Simulation summary

With r²SCAN, we obtain for monoclinic Cs₂Mg₂CuAgSe₄ (C2/m) (remark: doubtful: the cell and its end members may not have kept one structure) a mixing enthalpy with respect to Cmme CsMgCuSe₂ and Cmme CsMgAgSe₂ of -1.216 meV per atom.